Simulation summary

TcNiPdSe6 (space group P312) | rVV10 | density of states within about 0.2 eV of the Fermi level 0.674 states/eV per atom | spin polarisation near the Fermi level -27.46 % | largest spin moment on one atom 1.526 μB